We ran HSE06 on HfVTi<sub>2</sub>O<sub>8</sub> (space group Cmm2) and found that its net moment is 0.08 μB per atom.

We ran PBEsol on InVCSn (space group P3m1) (under 2 GPa pressure) and found that its net moment is 0.05 μB per atom.

When Ba2FeGaF9 (space group P2_1) is calculated with PBE+U, the net moment is 0.31 μB per atom.

When Pb<sub>2</sub>CoWS<sub>6</sub> (space group Fm-3m) (under 8 GPa pressure) is calculated with LDA, the net moment is 0.07 μB per atom.

When LiFeMnO<sub>4</sub> (space group Imma) is calculated with r2SCAN, the net moment is 0.29 μB per atom.

When RuFe (space group Cmmm) is calculated with PBE, the net moment is 1.66 μB per atom.

We ran PBE+D2 on rutile iron(II) fluoride (-1% equibiaxial strain in (001)) and found that its net moment is 0.00 μB per atom. Measurements on FeF2 (amorphous) find a saturation moment per atom of 1.3 μB (film, approximate; saturated at high field, below 21 K, magnetization).

When CsFeRhF<sub>6</sub> (space group Imma) is calculated with PBE+U, the net moment is 0.44 μB per atom.

When TaCoAl2 (space group Fmmm) (+1.6% uniaxial strain along [010]) is calculated with LDA, the net moment is 0.00 μB per atom.

When barium iron tantalate (space group P4/mmm) (uniaxially strained by +2.4% along [100], zero transverse strain) is calculated with PBE (remark: not the ground state), the net moment is 0.43 μB per atom.

When IrCo2NiAl4 (space group Pmmm) (-2.25% biaxial strain in the (001) plane) is calculated with PBEsol, the net moment is 0.02 μB per atom.

We ran PBEsol on Fe<sub>2</sub>Pt<sub>3</sub>Ni<sub>3</sub> (space group P4mm) and found that its net moment is 1.14 μB per atom.